First-principles data

compound; space group; method; volume per atom [A^3/atom]
Au2Cd3; P-3m1; r²SCAN+rVV10; 20.8
LaSiSb; Cmcm; DFT-r2SCAN; 26.9